Calculated properties

Within PBEsol+D3(BJ), a (11-20)-oriented surface of wurtzite indium monoarsenide (film 10.7 angstroms in thickness) (remark: doubtful: it includes the strain energy of another functional's geometry) is found to have a surface energy per unit area of 0.7 J m-2. Experimentally, InAs (F-43m) has a surface energy of 0.43 J/m² (single crystal, (110) face, indentation).
Within rev-vdW-DF2, substitutional silicon on the arsenic site (Si_As) in gallium monoarsenide (GaAs) (25% Si doping) is found to have a computed largest spacing between adjacent energy levels near the Fermi level of 0.392 eV and a computed energy gap between occupied and unoccupied states of 0.000 eV. As measured, undoped GaAs (F-43m) has a band gap of 1.5 eV (0 K).
A neutral Ge vacancy (site 6 of 6) in Ge3C (space group P3m1) (32-atom cell, C-rich) was studied in AM05 (remark: doubtful: it includes the strain energy of another functional's geometry), where its formation enthalpy equals 0.2 eV.
Within LDA, a (11-20)-oriented surface of SnCd2Se2Te (space group P-3m1) (film 8.3 angstroms in thickness) (remark: doubtful) is found to have a work function Φ of 4.7 eV.
Within r2SCAN, Ti4Fe8SnC3 (space group Pm-3m) is found to have an atomic volume of 11 Å³/atom.
AlAg3 (space group Pm-3m) was studied in EAM (force field), where its bulk modulus B equals 96 GPa.
Within PBE, Al3Ga3As4P2 (space group Cm) (remark: doubtful: it includes the strain energy of another functional's geometry) is found to have a formation energy of -0.4 eV per atom.
Within PBEsol, TiNbNi2Al4 (space group Pmm2) is found to have a cell length a of 2.868 Å, a b lattice parameter of 4.371 Å, a cell parameter along the c axis of 9.086 Å, a ρ of 5.337 g/cm^3, a mean nearest-neighbour (NN) spacing of 2.544 Å and a Nb–neighbour distance averaged over the 14 closest atoms of 2.805 Å.
Within LDA, a (11-20)-oriented surface of Hg3Zn2SeTe4 (space group R3m) (film 6.6 angstroms in thickness) is found to have an EA of 4.0 eV.
A (111)-oriented surface of L12 ScIr3 (film 4.5 angstroms in thickness) was studied in r2SCAN (remark: doubtful: it includes the strain energy of another functional's geometry), where its surface energy per unit area equals 2.1 J m-2.
Within r2SCAN, a (110)-oriented surface of ScGa (space group Pm-3m) (film 4.7 angstroms in thickness) (remark: doubtful: it includes the strain energy of another functional's geometry) is found to have a surface energy per unit area of 1.2 J m-2.
Within PBEsol, a (111)-oriented surface of L12 PdCu3 (space group Pm-3m) (film 4.2 angstroms in thickness) (remark: doubtful) is found to have a DOS near EF (about ±0.2 eV) of 0.444 states/eV per atom.
Bi2InSb3Te9 (space group Cm) was studied in r2SCAN+D4 (remark: doubtful: it includes the strain energy of another functional's geometry), where its formation energy equals -0.2 eV per atom.
Substitutional zirconium on the yttrium site (Zr_Y) (site 3 of 3) in Y3Sc4N7 (space group R3m) (substituted fraction x = 1/9) was studied in r2SCAN, where its cell length a equals 3.295 Å, its cell parameter along the c axis equals 56.41 Å, its mean dopant-site bond length (CN = 6) equals 2.273 Å and its lattice volume change on a per-atom basis equals -1.100 %.
A (110)-oriented surface of ordered K0.5Rb0.5Au (space group Fm-3m) (film 8.7 angstroms in thickness) was studied in HSE06, where its computed minimum direct energy gap equals 1.194 eV.
The (001) surface of δ′-Ti2N (space group I41/amd) (8.8 Å film) was studied in SevenNet-0 (machine-learned potential), where its surface energy per unit area equals 1.9 J m-2.
Ta3ReS4Te4 (space group Pm) was studied in PBE+D3(BJ), where its ρ equals 8.771 g/cm^3, its mean nearest-neighbour (NN) spacing equals 2.534 Å, its cell length a equals 5.879 Å, its b lattice parameter equals 3.409 Å, its cell parameter along the c axis equals 12.95 Å and its interaxial angle β in the conventional cell equals 93.46 degrees.
Within r2SCAN, substitutional lithium on the copper site (Li_Cu) in theta-CuGa2 (substituted fraction x = 1/8) (remark: doubtful: it includes the strain energy of another functional's geometry) is found to have an energy of substitution of -0.2 eV.
Within LDA, a neutral hydrogen interstitial defect (H_i) in RuCuAl4 (space group I422) (calculated in a cell of 24 atoms) (remark: doubtful: the cells may differ in a second way, such as a distortion that only some of them made, so their differences needn't come from the stated change) is found to have a DOS near EF (about ±0.4 eV) of 0.369 states/eV per atom.
Within HSE06@PBE, an atomically thin sheet of 2H-stannic sulfide (thickness 1 layer) is found to have an EA of 4.9 eV. Experiment gives SnS2 (P-3m1) an electron affinity of 4.2 eV.
An atomically thin sheet of WRe2S3Se3 was studied in HSE06 (remark: doubtful), where its valence band maximum below the vacuum level equals 5.1 eV.
Within r2SCAN, a neutral Sr vacancy in Sr2TiO4 (space group Immm) (under -0.75% of biaxial strain in the (100) plane, 35-atom cell, from the pure elements) is found to have a formation enthalpy of 9.0 eV.
Ga4AlPAs4 (space group Imm2) was studied in HSE06@PBE, where its computed band-gap energy equals 1.8 eV.
A (100)-oriented surface of Ga3P2As (space group I-4m2) (film 3.9 angstroms in thickness) was studied in PBE (remark: doubtful: it includes the strain energy of another functional's geometry), where its surface energy per unit area equals 0.5 J m-2.